Calculated properties

The (101) facet of tetragonal Ti4Rh5Al (space group #123) (11.5 Å thick film) was studied in N12, where its DOS near EF (about ±0.2 eV) equals 0.857 states/eV per atom. Within SOGGA, tetragonal Fe5Sb4 (space group #87) is found to have a net magnetic moment μ of 0.8 Bohr magnetons per atom.